Calculated properties

r2SCAN+rVV10 run on polar orthorhombic (Pca21) ZrO2 with In on 6.25% of the cation sites and compensating vacancies on 1.56% of the O sites, (001) film at 0% biaxial strain, one quasi-random Zr30In2O63 cell, uniform polarization reversal through the tetragonal structure (remark: this method missed its lab check; real films switch at far lower fields) finished: theoretical intrinsic coercivity from the steepest slope of the polarization-reversal path, forward = 8.1 MV/cm, theoretical intrinsic coercivity from the steepest slope of the polarization-reversal path, backward = 8.8 MV/cm
r²SCAN run on Ca- and Mo-codoped o-HfO₂ (Pca2₁), Ca at 3.12% and Mo at 3.12% of the cation sublattice, unstressed, one Hf₃₀CaMoO₆₄ SQS, uniform polarization inversion, SA-type oxygen displacement across the cation planes, Pbcm structure on the path (remark: the same calculation in r2SCAN+rVV10 missed its lab check; real films switch at far lower fields) finished: theoretical intrinsic coercivity from the steepest slope of the polarization-reversal path, forward = 19.5 MV/cm, theoretical intrinsic coercivity from the steepest slope of the polarization-reversal path, backward = 20.2 MV/cm
LDA run on wz-GaN:Ca,Nb with 25% Ca and 12.5% Nb as percentages of all cation sites, zero external stress, single Ga₃₀Ca₁₂Nb₆N₄₈ SQS cell, concerted ferroelectric switching via layered hexagonal geometry (remark: the same calculation in r2SCAN+rVV10 missed its lab check; real films switch at far lower fields) finished: theoretical intrinsic coercivity from the steepest slope of the polarization-reversal path, forward = 18.3 MV/cm, theoretical intrinsic coercivity from the steepest slope of the polarization-reversal path, backward = 18.7 MV/cm
PBEsol run on polar orthorhombic (Pca21) ZrO2 with Ti on 12.5% of the cation sites, (111) film at +2% biaxial strain, one quasi-random Zr28Ti4O64 cell, uniform polarization reversal with the polar and spacer layers swapping roles (remark: the same calculation in r2SCAN+rVV10 missed its lab check; the polar phase is strongly distorted; real films switch at far lower fields) finished: theoretical intrinsic coercivity from the steepest slope of the polarization-reversal path, forward = 4.6 MV/cm, theoretical intrinsic coercivity from the steepest slope of the polarization-reversal path, backward = 4.5 MV/cm
r²SCAN run on HfO₂ (polar orthorhombic, No. 29) doped with Y on 3.12% of cation sites and H on 1.56% of anion sites, stress-free cell, one SQS of composition Hf₃₁YO₆₃H, uniform +P to -P reversal, polar ↔ spacer layers (remark: the same calculation in r2SCAN+rVV10 missed its lab check; another path to the same state is lower; real films switch at far lower fields) finished: theoretical intrinsic coercivity from the steepest slope of the polarization-reversal path, forward = 15.6 MV/cm, theoretical intrinsic coercivity from the steepest slope of the polarization-reversal path, backward = 15.2 MV/cm
PBEsol run on O-deficient orthorhombic Pca2_1 ZrO₂ with uncompensated vacancies on 3.12% of the O sites, biaxially strained (+2%) (111) film, Zr₃₂O₆₂ cell, single-domain reversal with O anions crossing the cation planes, through the Pbcm structure (remark: the same calculation in r2SCAN+rVV10 missed its lab check; real films switch at far lower fields) finished: theoretical intrinsic coercivity from the steepest slope of the polarization-reversal path, forward = 14.6 MV/cm, theoretical intrinsic coercivity from the steepest slope of the polarization-reversal path, backward = 14.5 MV/cm
LDA run on polar orthorhombic (Pca21) ZrO2 with uncompensated vacancies on 1.56% of the O sites, (111) film at 0% biaxial strain, Zr32O63 cell, uniform polarization reversal with oxygen crossing the cation planes, through Pbcm (remark: the same calculation in r2SCAN+rVV10 missed its lab check; real films switch at far lower fields) finished: theoretical intrinsic coercivity from the steepest slope of the polarization-reversal path, forward = 14.0 MV/cm, theoretical intrinsic coercivity from the steepest slope of the polarization-reversal path, backward = 14.2 MV/cm
PBEsol run on Ce-substituted Pca2₁ Hf₀.₅Zr₀.₅O₂, 6.25% of cation sites, (001) thin film, in-plane biaxial strain +3%, one Hf₁₅Zr₁₅Ce₂O₆₄ quasirandom supercell, homogeneous ferroelectric switching along the Pbcm path in which O²⁻ penetrates the cation planes (remark: the same calculation in r2SCAN+rVV10 missed its lab check; real films switch at far lower fields) finished: theoretical intrinsic coercivity from the steepest slope of the polarization-reversal path, forward = 14.8 MV/cm, theoretical intrinsic coercivity from the steepest slope of the polarization-reversal path, backward = 14.6 MV/cm